Computed values

Crystal & Case & Functional & Remark & Net spin on the atom (in its Voronoi cell) [electrons] \\
\hline
diamond cubic Si & germanium–vacancy pair (Ge_Si–V_Si), charge +1, spin 1/2, about Cs symmetry, nucleus: Si with 4 Si at 2.35 to 2.36 Å, 3.84 Å from the atom with the most spin & PBEsol on HSE06 geometries & sensitive to the k-mesh & 0.035 \\